Crystal	Space group	System	Functional	Result
LaPt3P	P4/nmm	(201) surface	RPBE	RPBE-calculated oxygen adsorption energy ΔE_O* 0.17 eV; ΔE_ads(CO) at the RPBE level -1.07 eV; RPBE-calculated ΔE_ads(O) − ΔE_ads(CO) 1.24 eV
BaMg4Ga	Pmma	-	DFT-r2SCAN	average vacancy-set energy 1.04 eV
FrCa₈Ga₉Ta₂Si₆TeO₄₂	C2, monoclinic	-	r2SCANh	crystallographic density Dx 4.77 g/cm3; energy relative to competing phases 21 meV atom⁻¹
Cr2GeO5	C2/c	-	DFT-r2SCAN	largest site-resolved magnetic moment 2.28 Bohr magnetons; Js 0.00 T; magnetic energy difference ΔE = E_other − EFM (lowest-energy other order) -64 meV per magnetic atom
CoPt₂Al₂	I4/mmm, tetragonal	-	DFT-PBEsol	magnetization M 0.00 μB per atom
HfGe (010)	Cmcm, orthorhombic	-	DFT-r2SCAN	vacuum work function 4.43 eV
Pb₂Rh₂O₇ pyrochlore	-	-	SCAN	calculated smallest valence-to-conduction band separation at the same k-point 0.73 eV
Lu₂ZrN₂	P3̄m1, trigonal	-	r2SCAN+rVV10	magnetization M 0.00 μB per atom